the gas-phase dissociative ionization e⁻ + SiH2=NH → SiH2⁺ + NH + 2 e⁻ (parent molecule: silanimine) was studied in ωB97M-V//ωB97X-D3(BJ) (remark: not checked against measurements), where its thermochemical threshold Eth(0 K) equals 13.61 eV.